First-principles data

We ran r2SCAN meta-GGA on Sr₃Ga₂As₄ (No. 15) (gap: own, wavelength: 1550, thickness: 500) and found that its calculated height of the onset of absorption above the band gap is 0.46 eV, its calculated Kane energy of the transition across the least direct gap is 0.42 eV, its refractive index at 1550 nm is 3.02 and its birefringence at 1550 nm is 0.187. We ran an independent-particle absorption spectrum (r²SCAN, shifted to HSE06's gap) on Te₂Se (No. 186) and found that its calculated height of the onset of absorption above the band gap is 0.14 eV, its birefringence at 589 nm is 0.610 and its refractive index at 589 nm is 5.28. We ran an independent-particle absorption spectrum (r²SCAN+rVV10, shifted to HSE06's gap) on CuZn3InS5 (P1) and found that its calculated height of the onset of absorption above the band gap is 0.08 eV, its birefringence at 589 nm is 0.037 and its refractive index at 589 nm is 2.58. We ran an independent-particle absorption spectrum (r²SCAN, shifted to r²SCAN+rVV10's gap) on Hg₂P₃Cl (No. 15) (gap: own, wavelength: 1550, thickness: 500) and found that its calculated height of the onset of absorption above the band gap is 0.54 eV, its refractive index at 1550 nm is 3.31 and its birefringence at 1550 nm is 0.177. When cubic spinel zinc indate is calculated with an independent-particle absorption spectrum (r²SCAN, shifted to HSE06's gap), the calculated height of the onset of absorption above the band gap is 0.48 eV, the birefringence at 589 nm is 0.000 and the refractive index at 589 nm is 2.02. We ran an independent-particle absorption spectrum (r²SCAN, shifted to HSE06's gap) on Cu₂BeSiTe₄ (No. 121) and found that its calculated height of the onset of absorption above the band gap is 0.33 eV, its birefringence at 589 nm is 0.448 and its refractive index at 589 nm is 3.24. We ran an independent-particle absorption spectrum (r²SCAN, shifted to HSE06's gap) on Cs2ZrO3 (Cmcm) (gap: HSE06, wavelength: 589, thickness: 500) and found that its calculated height of the onset of absorption above the band gap is 0.14 eV, its refractive index at 589 nm is 1.85 and its birefringence at 589 nm is 0.057. When Hg₂CdTe₃ (No. 44) is calculated with an independent-particle absorption spectrum (r²SCAN, shifted to HSE06's gap), the calculated height of the onset of absorption above the band gap is 0.04 eV, the birefringence at 589 nm is 0.110 and the refractive index at 589 nm is 3.54.